Computed values

Within r2SCAN+rVV10, a Cl atom (bonded to 3 Mo of the surface; one of 4 alike) of reacted WCl5 (split into ClW (on Mo) and 4 × Cl (on Mo)) on uncovered (110) face of molybdenum (adsorbed at an areal density of 0.89/nm²) (remark: other products may be lower) is found to have a shortest Cl(adsorbate)–Mo(surface) bond length of 2.47 angstrom, a Cl-Mo bond length to surface (max) of 2.60 angstrom and a z − z(top heavy atom of the adsorbate-free surface) of 2.0 angstrom.